gallium iodide (GaI2) (space group #5), (100) face, 20.6 Å film
functional: rMS-RPBEl
electron affinity: 3.67 eV

barium titanium oxide (BaTiO3) (space group #15), (010) face, 10.8 Å film
functional: HSE06
electron affinity: 1.41 eV
experiment: BaTiO3 (P4mm): electron affinity 3.82 eV

cadmium zinc telluride (Cd3ZnTe4) (space group #26), (110) face, 8.6 Å film
functional: SOGGA
electron affinity: 3.79 eV

mercury zinc sulfide (HgZn2S3) (space group #156), (11-20) face, 5.8 Å film
functional: r2SCAN
electron affinity: 4.00 eV